Calculated properties

formula & space group & system & measured & functional & result \\
\hline
LiBGeO4 & I-4 & +1.5% shear strain between [110] and [001] & unstrained LiBGeO4 (I-4): refractive index 1.6914 (at 589 nm, greatest principal value) & PBE & softest optical mode frequency at q = 0 (negative if unstable) 230.8 1/cm; average ε_∞ 3.031; isotropically averaged refractive index n(λ → ∞) 1.741 \\
LaYO3 & P3m1 & -1.5% biaxial strain in the (10-10) plane, other dimensions held & - & PBEsol & softest optical mode frequency at q = 0 (negative if unstable) 125.5 1/cm \\
SiCO4 & Cmmm, No. 65 & - & - & LDA & softest optical mode frequency at q = 0 (negative if unstable) -633.0 1/cm; average ε_∞ 4.998; isotropically averaged refractive index n(λ → ∞) 2.236 \\
LuYSi2O7 & C2, No. 5 & - & - & MACE-MPA-0+D3(BJ) (machine-learned potential) & softest optical mode frequency at q = 0 (negative if unstable) 100.2 1/cm \\
MgSnN2 & P3m1 & -1% biaxial strain in the (0001) plane & - & PBE & softest optical mode frequency at q = 0 (negative if unstable) 123.8 1/cm \\
2H-germanium & - & -2.4% biaxial strain in the (10-10) plane, other dimensions held & - & GFN1-xTB (tight binding) & softest optical mode frequency at q = 0 (negative if unstable) 40.10 1/cm \\
WHf3O8 & C222, No. 21 & - & - & PBEsol & softest optical mode frequency at q = 0 (negative if unstable) 84.51 1/cm \\
L12 Ga3Lu & - & - & - & PET-OMAD-S (machine-learned potential) & softest optical mode frequency at q = 0 (negative if unstable) 41.76 1/cm \\